Calculated properties

DFT-HSE06 gives AlInSc₂N₄ (P4mm) a mean atomic volume of 11.0 Å³ per atom.

r2SCAN+D3(BJ) predicts that Cr substituting for Ga (site 1 of 2) in GaSe (P-6m2) (1 in 16) (remark: doubtful: the moment doesn't fit the electron count, so bands are partly filled on this k-mesh) has a net magnetic moment of the simulation cell (spin only) of 3.107 Bohr magnetons and a highest spin moment of any atom of 3.360 Bohr magnetons.

DFT (LDA) predicts that NiCo₃Ir(112̄0) surface (R3m) (film 6.4 angstroms in thickness) has a mean density of states in a window of roughly ±0.2 eV centred on EF of 1.415 states/eV per atom, a spin polarisation near the Fermi level of -38.51 % and a highest spin moment of any atom of 1.842 Bohr magnetons.

DFT-PBEsol predicts that the point defect V_Sb (q = 0) in a sheet of SbTeCl (supercell of 36 atoms) (remark: doubtful) has a vacuum work function of 5.20 eV.

r2SCAN+D3(BJ)-ATM predicts that the point defect Rb_Sr in orthorhombic CuSrO₂ (substituted fraction x = 1/8) has a substitution energy of 3.45 eV.

AM05 gives a neutral Sc vacancy (site 1 of 2) in Y4Sc3InN8 (P2/m) (32-atom cell, from the pure elements) (remark: doubtful: it includes the strain energy of another functional's geometry) a defect formation enthalpy ΔHf of 9.72 eV.

DFT-r2SCAN gives the point defect Ba_Rb in TlRbS (R3m) (substituted fraction x = 1/12) a net magnetic moment of the simulation cell (spin only) of 1 Bohr magnetons and a highest spin moment of any atom of 0.072 Bohr magnetons.

DFT-r2SCAN predicts that the point defect Cl_N in cubic InN (substituted fraction x = 1/16) has an a of 5.079 Å, an average of the 4 shortest interatomic distances from the doping site of 2.664 Å and a volumetric strain based on volume per atom of 4.833 %.

HISS predicts that Zn₂Hg₂CdSe₅(100) surface (I4̄m2) (film 6.3 angstroms in thickness) has an ionization energy of 6.18 eV.

DFT-r2SCAN predicts that Mo₅NbTa₂(100) surface (I4/mmm) (film 4.5 angstroms in thickness) has a surface formation energy of 2.92 J m⁻².

r2SCAN+D3(BJ)-ATM gives RbScTe2 (R-3m) an effective mass of electrons of 0.64 m0.

DFT-r2SCAN gives B substituting for Si (site 1 of 2) in Ta2MoSi2C5 (P3m1) (1 in 8) a mean density of states in a window of roughly ±0.4 eV centred on EF of 0.408 states/eV per atom.

MACE-MPA-0 (machine-learned potential) predicts that SrCa2ZnO4 (Cmcm) has a bulk elastic modulus of 95 GPa.

vdW-DF2 predicts that CuPt₃Sc₃Ge₂(101̄0) surface (P6̄2m) (film 22.7 angstroms in thickness) (remark: doubtful: it includes the strain energy of another functional's geometry) has a surface formation energy of 1.08 J m⁻².

HLE17 gives a 2D sheet of MoWTa₂O₁₁ (R3m) (2L) (remark: doubtful) an ionization energy of 10.88 eV.

DFT-HSE06 predicts that SnCuBa(110) surface (C2/m) (film 16.6 angstroms in thickness) has a vacuum work function of 2.54 eV.

DFT-HSE06 gives GaRh₂YSi(100) surface (P4/nmm) (film 6.1 angstroms in thickness) a calculated band gap Eg of 0.00 eV.

DFT-PBEsol gives MnSbO4 (P2/c) a calculated band gap Eg of 0.00 eV.

DFT-HSE06 gives InCdLiSe₃(010) surface (Cm) (film 8.4 angstroms in thickness) an ionization energy of 6.51 eV.

rMS-RPBEl predicts that GaIr₂Ta(100) surface (I4/mmm) (film 6.0 angstroms in thickness) (remark: doubtful: the cell isn't fully relaxed) has a surface formation energy of 2.75 J m⁻².

DFT-HSE06 predicts that the point defect Al_In (q = 0) in ordered In₀.₂₅Al₀.₇₅P (Pc) (supercell of 32 atoms) has a calculated width of the largest electronic gap close to EF of 2.532 eV and a calculated energy gap between occupied and unoccupied states of 2.532 eV.

DFT-PBEsol gives PtZr₂Si₂Ge (Pmn2₁) a mean atomic volume of 16.4 Å³ per atom.

DFT-PBEsol gives Pd₄NiIr (Amm2) a magnetic moment of 0.32 μB per atom.

DFT-r2SCAN gives a (100) film of AgZnVO4 (about 8 Å thick, with Se for the outermost O) a conduction band minimum below the vacuum level of 4.16 eV.

vdW-DF2 gives a neutral Sc interstitial in Sc8FeCu2 (C2/m) (33-atom cell, from the pure elements) (remark: doubtful: it includes the strain energy of another functional's geometry) a defect formation enthalpy ΔHf of 2.47 eV.

r2SCAN+D4 predicts that a 2D sheet of CuTeSeCl (P2₁/c) (3L) has an effective mass of electrons of 1.47 m0.

DFT-r2SCAN gives Ir₂V₄NbZr (Pm) a formation energy of -0.45 eV/atom.

HISS predicts that CuK₂Rb₃AsP (R3m) has a vt (polycrystal) of 1.660 km s⁻¹ and an elastic-constant Debye temperature TD of 173.8 K.

PBEsol+DMFT predicts that the point defect Hf_Ti (6-fold site) in VTi₃Te₆ (R3̄) (substituted fraction x = 1/12) has a largest paramagnetic-state d-shell local moment at long times of 2.331 Bohr magnetons and a largest instantaneous d-shell magnetic moment of 2.741 Bohr magnetons.

DFT (LDA) gives the point defect Te_In in CuAu-ordered InCuS₂ (P4̄m2) (substituted fraction x = 1/8) (remark: doubtful: it includes the strain energy of another functional's geometry) a substitution energy of 3.11 eV.

DFT-r2SCAN predicts that NiCoLaAs₂ (I4̄m2) (remark: doubtful: it includes the strain energy of another functional's geometry) has a formation energy of -0.83 eV/atom.

DFT (LDA) gives SnZnCu₂SeTe₃(010) surface (Cm) (film 12.7 angstroms in thickness) an ionization energy of 4.88 eV.